Computed values

Task: estimate the AMSET (on HSE06's bands) result for Ga6AlAs7 in #146 (light: sun, lifetime: 1, gap: HSE06, bands: hse06).
Answer: electron mobility in the cell 4836.0 cm2/V·s and μp in the cell 337.2 cm2/V·s

Task: estimate the AMSET (on r2SCAN's bands) result for Zn2SeS in #122 (light: 405, lifetime: 1, gap: HSE06, bands: semilocal).
Answer: electron mobility in the cell 359.6 cm2/V·s and μp in the cell 33.9 cm2/V·s

Task: estimate the AMSET (on r2SCAN's bands) result for CdZn3Si4As8 in P1.
Answer: electron mobility in the cell 769.4 cm2/V·s and μp in the cell 399.5 cm2/V·s

Q: What does AMSET (on r2SCAN's bands) give for RbCuS in Cmcm (light: 450, lifetime: 1, gap: HSE06, bands: semilocal)?
A: The electron mobility in the cell is 23.0 cm2/V·s and the μp in the cell is 7.6 cm2/V·s.